Simulation summary

TcAgCl6 (C2/m, No. 12)
functional: HSE06
computed E_gap: 0.56 eV